According to AM05, tetragonal TiCoAl (I4mm) has an energy of formation of -0.46 eV per atom.
At the PET-OMat-S (machine-learned potential) level, tetragonal Sc2AuIn (P4/mmm) shows an energy of formation of -0.63 eV per atom.
At the HSE06 hybrid DFT level, tetragonal Ca3AgMg2 (P4/mmm) shows an energy of formation of -0.12 eV per atom.
According to HSE06 hybrid DFT, tetragonal Y2Sc2Sn2N (I4/mmm) has an energy of formation of -1.24 eV per atom.
According to MACE-MPA-0+D3(BJ) (machine-learned potential), monoclinic CaZrP2O8 (C2/m) has an energy of formation of -3.00 eV per atom.
At the HSE06+D3(BJ) level, HfZr2S2Se4 (P3m1) shows an energy of formation of -1.65 eV per atom.
According to r2SCAN meta-GGA, BaCaB2O5 (C2) has an energy of formation of -2.96 eV per atom.
According to r2SCAN+rVV10, tetragonal ordered Ta1.5Nb0.5Mo (P4/mmm) (remark: doubtful: it includes the strain energy of another functional's geometry) has an energy of formation of -0.13 eV per atom.
According to HSE06+D3(BJ), rhombohedral SiAsH (R3m) (remark: doubtful: it includes the strain energy of another functional's geometry) has an energy of formation of 0.01 eV per atom.
At the GGA-PBEsol level, rhombohedral GaAl3AsSb3 (R3m) shows an energy of formation of -0.17 eV per atom.
According to PET-MAD-S 1.6 (machine-learned potential), tetragonal K2AsF5 (I4mm) has an energy of formation of -2.67 eV per atom.
According to r2SCAN+rVV10, orthorhombic NbSi (Cmcm) (remark: doubtful: it includes the strain energy of another functional's geometry) has an energy of formation of -0.61 eV per atom.
According to GGA-PBEsol, monoclinic MgTl2Cl4 (C2/m) has an energy of formation of -1.39 eV per atom.
At the HSE06 hybrid DFT level, tetragonal TaNbCo2SiGe (I-4) shows an energy of formation of -0.49 eV per atom.
According to r2SCAN meta-GGA, MgSnO3 (R-3c) has an energy of formation of -2.21 eV per atom.
At the WC level, orthorhombic MgPt2In (Cmcm) shows an energy of formation of -0.66 eV per atom.
According to SevenNet-0 (machine-learned potential), orthorhombic KCu2NbS4 (Ama2) has an energy of formation of -0.84 eV per atom.
At the GGA-PBEsol level, CaRuO4 (I41/a) shows an energy of formation of -1.64 eV per atom.
According to PET-OMat-S (machine-learned potential), tetragonal CrNi3Zn2 (P4/mmm) has an energy of formation of -0.13 eV per atom.
According to optB88-vdW, orthorhombic Pb3SnSe4 (Cmmm) has an energy of formation of -0.63 eV per atom.
According to PET-MAD-S 1.6+D3(BJ) (machine-learned potential), trigonal Cd3MgSTe3 (P3m1) has an energy of formation of -0.72 eV per atom.
At the WC level, tetragonal HfRu2P2 (I4/mmm) shows an energy of formation of -0.82 eV per atom.
According to optB86b-vdW, monoclinic CuInAg (P21/m) (remark: doubtful: it includes the strain energy of another functional's geometry) has an energy of formation of 0.04 eV per atom.
At the GGA-PBEsol level, AgHg2AlSe3S (Cm) shows an energy of formation of -0.41 eV per atom.
At the MACE-MPA-0 (machine-learned potential) level, Hf2InN (R-3m) shows an energy of formation of -1.03 eV per atom.
At the WC level, tetragonal W5NbAl2 (P-4m2) (remark: doubtful: it includes the strain energy of another functional's geometry) shows an energy of formation of -0.13 eV per atom.
At the GGA-PBEsol level, tetragonal InHfZn (I4mm) shows an energy of formation of -0.11 eV per atom.
At the DFT-LDA level, rhombohedral Ca2BiNbO6 (R-3) (remark: doubtful: it includes the strain energy of another functional's geometry) shows an energy of formation of -2.81 eV per atom.
At the HSE06 hybrid DFT level, cubic NaPbIrH6 (F-43m) shows an energy of formation of -0.22 eV per atom.
According to r2SCAN+rVV10, rhombohedral Cd4ZnSeTe4 (R3m) has an energy of formation of -0.54 eV per atom.
At the OFR2 level, V2W3C2N3 (P-6m2) shows an energy of formation of -0.61 eV per atom.
According to r2SCAN meta-GGA, cubic NiMnCr4Se8 (F-43m) (remark: doubtful) has an energy of formation of -0.79 eV per atom.